Computed values

conversion of Ru(acac)2(CO)$_2$* to co-adsorbed Ru(acac)(CO)$_2$* and acac* on Ru(10$\bar{1}$5) covered beforehand with 5.9 O per nm², 1.69 nm² cell, acac: acetylacetonate by harmonic transition-state theory on RPBE//rev-vdW-DF2 (remark: the layer rearranges into a higher form than its reference, and a lower one may exist; the search may have missed a lower arrangement of the layer; DFT didn't follow the whole path; may be too fast, as any rise to the separated fragments isn't counted) -> base-10 logarithm of the reaction probability per incident gas molecule at 300 °C, if not blocked by the layer -31.8
initially clean Rh(100) after adsorption of 13.9 F atoms per nm², reaction 1/2 F2(g) → F(surface), 1.15 nm² surface cell by RPBE//r2SCAN+rVV10 (remark: r2SCAN+rVV10 missed its lab check) -> cumulative average reaction energy up to this coverage, starting from zero -2.08 eV, mean energy change of the reaction on going from 10.5 nm⁻² to this coverage -1.52 eV